DFT results

- STaTe in No. 187: PBE+D3(BJ) near-Fermi-level density of states (DOS, window half-width ≈ 0.2 eV) 1.105 states/eV per atom
- NbSi2Zr in No. 47: GGA-PBEsol near-Fermi-level density of states (DOS, window half-width ≈ 0.2 eV) 0.570 states/eV per atom, average band velocity magnitude at EF 5.156 10⁵ m/s
- CoHfNiSi2 in No. 119: GGA-PBE near-Fermi-level density of states (DOS, window half-width ≈ 0.2 eV) 0.612 states/eV per atom, spin polarization ratio near the Fermi energy 6.36 %, largest local magnetic moment (spin contribution) 0.449 μB
- N2NiPb2 in No. 139: rev-vdW-DF2 near-Fermi-level density of states (DOS, window half-width ≈ 0.2 eV) 0.695 states/eV per atom
- Br2Ni2OS in No. 25: rev-vdW-DF2 near-Fermi-level density of states (DOS, window half-width ≈ 0.2 eV) 0.478 states/eV per atom, spin polarization ratio near the Fermi energy 16.47 %, largest local magnetic moment (spin contribution) 0.372 μB
- cubic rhenium trioxide: GGA-PBEsol (remark: doubtful) near-Fermi-level density of states (DOS, window half-width ≈ 0.2 eV) 0.223 states/eV per atom
- 2H-niobium diselenide, +1% biaxial strain in the (0001) plane: r2SCAN+D3(BJ) near-Fermi-level density of states (DOS, window half-width ≈ 0.2 eV) 0.909 states/eV per atom, E(ε) − E(0) 2.566 meV/atom, mean in-plane normal stress in the tension-positive convention 1.953 GPa
- α-thallium: GGA-PBE near-Fermi-level density of states (DOS, window half-width ≈ 0.2 eV) 0.470 states/eV per atom, direction-averaged ωp 7.090 eV, basal-plane Drude plasma energy ħω_p 6.568 eV, bare c-axis plasma frequency ωp,c 8.033 eV, directionally averaged resistivity–mean free path product 11.82 10⁻¹⁶ Ω m², ρλ figure of merit for basal-plane transport 13.79 10⁻¹⁶ Ω m²
- AsGa4N3 in No. 38, at 1.5 GPa: LDA near-Fermi-level density of states (DOS, window half-width ≈ 0.2 eV) 0.082 states/eV per atom
- VSe2 (vanadium diselenide), free-standing 2D crystal, +1% uniaxial strain along a shortest lattice vector: GGA-PBEsol (remark: not the ground state; doubtful) near-Fermi-level density of states (DOS, window half-width ≈ 0.2 eV) 0.700 states/eV per atom, spin polarization ratio near the Fermi energy -11.46 %, largest local magnetic moment (spin contribution) 0.305 μB
- PSnSr in No. 129: r²SCAN near-Fermi-level density of states (DOS, window half-width ≈ 0.2 eV) 0.263 states/eV per atom
- Si2Sn in No. 164: rSCAN near-Fermi-level density of states (DOS, window half-width ≈ 0.2 eV) 0.222 states/eV per atom